## diffusion of Ti along the Cu(111)–Ru(0001) coincidence boundary, CSL-type match of 13:12 surface cells, in-plane rotation 16.1°, Ru strain -2.7% and -2.7%
RPBE results
remark: the same calculation in r2SCAN missed its lab check; an idealized interface
Q ∥ [-101] (incl. any defect formation): 1.47 eV
Q ∥ [1-21] (incl. any defect formation): 1.47 eV
activation energy in the easiest direction minus the bulk value: -0.15 eV
activation energy in the easiest direction minus the bulk value, plus the segregation energy: -1.12 eV

## trigonal Al₃Ni₂ (P-3m1), freestanding 1.4-nm-thick (11-20)-oriented thin film, number of atomic layers N = 7
r2SCAN results
remark: not checked against measurements
per-atom excess energy E_exc vs. bulk (0 K): 0.226 eV/atom
excess energy normalized by the nominal surface area at 0 K: 1.88 J/m^2

## orthorhombic TiSi (titanium monosilicide) (Pnma), vacancy-assisted Co migration, on the Si site, paired with a V_Si, axes b < c < a
optB86b-vdW on r2SCAN geometries results
remark: not checked against measurements; activation energies built on it missed their lab check
activation energy for migration in the [010] direction: 2.68 eV
upper bound on the migration barrier for three-dimensional diffusion: 2.82 eV
highest transition-state energy among the impurity hops, referenced to the ground-state impurity–vacancy complex: 1.08 eV

## isolated Ag adatom at the A step of stepped Ni(111) (square microfacet)
RPBE results
remark: the same calculation in r2SCAN+rVV10 missed its lab check on barriers
upper-terrace surface diffusion activation energy, hop mechanism: 0.041 eV
hop barrier for an adatom attached at the step's foot, moving along the step: 0.167 eV
E_hop for descent over the step (from the upper edge): 0.327 eV
Ehrlich–Schwoebel barrier for hopping (step-descent saddle energy minus terrace saddle energy): 0.271 eV
push-out barrier for step descent, from the upper edge: 0.767 eV
additional step-edge barrier for exchange descent, taken as descent saddle energy minus terrace saddle energy: 0.710 eV

## unpassivated β-Ga₂O₃ (010) surface, etch step PF3(g) → F (on 2 Ga) + PF2 (on 1 Ga and 1 O), with the surface's Ga-O parted (PF3 breaking its P-F bond), A_cell = 1.37 nm²
r2SCAN+rVV10 results
remark: the adsorbed state is a chemically bound adduct; the path starts from an adduct; the surface is metastable, as it has a lower form
ZPE correction to the reactant adsorption energy: 0.06 eV

## gaseous TeOCl, name: chlorooxotellurium
binary-encounter-Bethe (BEB) theory on Hartree-Fock orbitals with an ωB97M-V threshold results
remark: this method missed its lab check
peak total electron-impact ionisation cross-section: 8.54 Å²

## SiH₃CH₃* → SiH₂CH₃* + H* on Cl-precovered Co/Si-terminated CoSi(100) (8.5 Cl/nm²), slab cell with a surface area of 1.17 nm²
r2SCAN+rVV10//rev-vdW-DF2 results
remark: the same calculation in rev-vdW-DF2 missed its lab check on clean surfaces' barriers; the surface itself rearranges; the energy of spin polarization is rev-vdW-DF2's; the slab's lower magnetic state isn't used; it binds differently on the clean surface
ETS(covered) − ETS(clean), both relative to the gas phase: 1.86 eV

## tetragonal stannous oxide, W on the Sn site
DD-RSH-CAM results
remark: an unsure finite-size correction; spin-orbit coupling matters here, and is left out; less sure for a partly filled d or f shell; the host's gap may be too wide; this method missed its lab check
E(2+/+) - E_VBM: 0.44 eV

## the reaction SiH3CH3* → SiH2CH3* + H* on Si-terminated NiSi2(111) precovered with 5.2 CH2CHCH2 per nm², 1.15 nm² cell
rev-vdW-DF2 results
remark: not checked against measurements; the surface itself rearranges; the layer has a lower arrangement that the search missed; the search may have missed a lower arrangement of the layer
reaction energy for separately adsorbed reactants and products: -0.37 eV

## antipolar Pbca phase of Hf₀.₅Zr₀.₅O₂ with 12.5% Ti substitution on the cation sublattice, Hf₁₄Zr₁₄Ti₄O₆₄ SQS supercell, one configuration, matched to the polar phase's (001) plane at 0% biaxial strain, own lowest-energy orientation
r2SCAN results
remark: not checked against measurements
pseudocubic lattice parameter, shortest axis: 4.977 angstrom
bpc (apc ≤ bpc ≤ cpc): 5.009 angstrom
longest pseudocubic lattice parameter: 5.266 angstrom

## orthorhombic Hf₀.₅Zr₀.₅O₂(100)/amorphous SiO₂ stack, Zr atom (bonded to 6 O at 1.98 to 2.41 Å; 7.3 Å from the defect's centre; 1.5 Å into the orthorhombic Hf0.5Zr0.5O2 from the interface) at an O vacancy with added H (charge +3; 1.4 Å into the amorphous SiO2 from the interface) in a stack
r2SCAN ΔSCF on HSE06 geometries results
remark: atoms' shifts narrowly missed their lab check; one small model of the interface; the alloy is an ordered stand-in; includes a wider rearrangement of the stack; atoms move off their sites; the passivant doesn't stay bonded at the defect
Zr 3d core-level binding energy shift, referenced to the mean line inside orthorhombic Hf₀.₅Zr₀.₅O₂ without the defect: 0.88 eV

## vertical stack of monolayer SnS₂ (top) and polar monolayer CuBiP₂S₆ (bottom), √3×√3/1×1 supercell, twist angle 30°, polar layer strained to match, its polarization pointing toward SnS₂, which is on its Cu side
r2SCAN+rVV10 results
remark: not checked against measurements
calculated electronic band gap: 0.96 eV

## gas-phase dissociative ionization e⁻ + NbCl5(NHMe2) → NbCl5 + HNMe2⁺ + 2 e⁻
ωB97M-V//ωB97X-D3(BJ) results
remark: not checked against measurements
thermodynamic energy threshold E_thr at 0 K: 9.42 eV

## interstitial H atom beneath the Mo(100) surface, 15.1 H/nm² adlayer (12 per cell), weakest-bound atom placed in its most stable position at most 2.15 Å beneath the surface, all others adsorbed
rev-vdW-DF2 results
maximum host-atom displacement induced by all H atoms in the cell: 0.38 angstrom
total strain energy of the substrate in the simulation cell, arising from all its H atoms: 1.17 eV

## atomic Cl on the Rh(110) surface, 1.6 Cl atoms/nm², most stable site
BEEF-vdW on rescaled rev-vdW-DF2 geometries results
remark: the same calculation in rev-vdW-DF2 missed its lab check on pure metals
ΔE_ads(Cl) referenced to HCl(g) − ½ H₂(g), exothermic negative: -1.22 eV

## the aqueous oxidation of the Si-Ge bond of SiH2(OH)-GeH3 (a cluster model of SiGe) by H2O2 with HCl, 3 further explicit waters, etchant at 1 mol/L, its parts already together, multistep oxidation
B3LYP-D4/C-PCM results
remark: this method missed its lab check; ωB97M-V's barriers for Ge and SiGe are far above those from measured etch rates
free energy rise between the two structures that determine the ωB97M-V barrier (25 °C): 71.5 kJ mol⁻¹